Ca4Ga2Al [R-3m] by DFT (r2SCAN) => intensity reflection coefficient at 450 nm 59 %, intensity reflection coefficient at 550 nm 60 %, intensity reflection coefficient at 633 nm 57 %, intensity reflection coefficient at 650 nm 57 %